Formula	Symmetry	Case	Method	Remark	Result
palladium silicide Pd2Si	No. 189	-	PBEsol	not checked against measurements	ballistic conductance per area (across the (0001) plane) 0.480 ×10¹⁵ S/m²; ballistic conductance per area (across the (10-10) plane) 0.349 ×10¹⁵ S/m²; ballistic conductance per area (across the (11-20) plane) 0.358 ×10¹⁵ S/m²; ballistic conductance per area (across the (10-11) plane) 0.442 ×10¹⁵ S/m²; ballistic conductance per area (mean over all planes) 0.396 ×10¹⁵ S/m²
NbAu2	P6/mmm	r2SCAN structure	LAK	the lattice has imaginary phonons at 295 K in one or more functionals	ballistic conductance per area (across the (0001) plane) 0.600 ×10¹⁵ S/m²; ballistic conductance per area (across the (10-10) plane) 0.262 ×10¹⁵ S/m²; ballistic conductance per area (across the (11-20) plane) 0.268 ×10¹⁵ S/m²; ballistic conductance per area (across the (10-11) plane) 0.548 ×10¹⁵ S/m²